DFT results

According to PET-OMat-S (machine-learned potential), CuCo2CrO4 (space group C2/m) has a minimum optical phonon frequency ω_min at the Γ point (imaginary modes negative) of 94.51 cm-1.
According to DFT-PBEsol, PtAuSn6 (space group R-3) has a minimum optical phonon frequency ω_min at the Γ point (imaginary modes negative) of 34.02 cm-1.
At the DFT-PBEsol level, Zr2NbFe2 (space group #71) shows a minimum optical phonon frequency ω_min at the Γ point (imaginary modes negative) of 98.13 cm-1.
According to MACE-MPA-0 (machine-learned potential), Ag12Al5Sn (space group P-62m) has a minimum optical phonon frequency ω_min at the Γ point (imaginary modes negative) of 51.33 cm-1.
At the MACE-MPA-0 (machine-learned potential) level, Ca2LaAsO6 (space group P21/c) shows a minimum optical phonon frequency ω_min at the Γ point (imaginary modes negative) of 68.76 cm-1.
At the DFT-PBEsol level, SrNb2O6 (space group #162) shows a minimum optical phonon frequency ω_min at the Γ point (imaginary modes negative) of -92.73 cm-1, an average high-frequency dielectric constant of 4.490, a long-wavelength index of refraction (isotropic average) of 2.119 and a birefringence (ne − no) of -0.428.
According to MACE-MPA-0 (machine-learned potential), Bi2Sb2Se3Te3 (space group Pm) has a minimum optical phonon frequency ω_min at the Γ point (imaginary modes negative) of 24.75 cm-1.
At the r²SCAN+D4 level, C6H6Ga2F2O4 (space group #2) shows a minimum optical phonon frequency ω_min at the Γ point (imaginary modes negative) of 65.70 cm-1, an average high-frequency dielectric constant of 2.793 and a long-wavelength index of refraction (isotropic average) of 1.671.
According to DFT-PBEsol, Y3Pt4As4 (space group Immm) has a minimum optical phonon frequency ω_min at the Γ point (imaginary modes negative) of -74.22 cm-1.
At the MACE-MPA-0 (machine-learned potential) level, Ca3Sc2O7 (space group I4/mmm) shows a minimum optical phonon frequency ω_min at the Γ point (imaginary modes negative) of -156.7 cm-1.
At the PET-OMat-S (machine-learned potential) level, Cs4Hg2AsSb (space group Amm2) shows a minimum optical phonon frequency ω_min at the Γ point (imaginary modes negative) of -37.19 cm-1.
According to PET-MAD-S 1.6 (machine-learned potential), Sn6CO2 (space group P-31m) (remark: doubtful: it relaxed to a cell whose proportions differ from the given one's by over 8%) has a minimum optical phonon frequency ω_min at the Γ point (imaginary modes negative) of -292.8 cm-1.
According to DFT-PBEsol, Mg2GaAl2 (space group #10) has a minimum optical phonon frequency ω_min at the Γ point (imaginary modes negative) of 71.65 cm-1.
At the SevenNet-0 (machine-learned potential) level, Sc3Au2Ga4 (space group #12) shows a minimum optical phonon frequency ω_min at the Γ point (imaginary modes negative) of 29.17 cm-1.
According to DFT-PBEsol, CoCu3 (space group #129) has a minimum optical phonon frequency ω_min at the Γ point (imaginary modes negative) of 73.39 cm-1.
At the PET-OMat-S (machine-learned potential) level, Mn4FeAl5 (space group P4/mmm) (remark: doubtful: it relaxed to a cell whose proportions differ from the given one's by over 8%) shows a minimum optical phonon frequency ω_min at the Γ point (imaginary modes negative) of 89.07 cm-1.